Simulation summary

Crystal & Space group & Theory & Remark & ΔE$_{mix}$ vs. Cm HfSiC$_2$ and Cm ZrSiC$_2$ [meV atom⁻¹] \\
\hline
HfZrSi$_2$C$_4$ & Cm & AM05 & doubtful: it includes the strain energy of another functional's geometry & -3.085 \\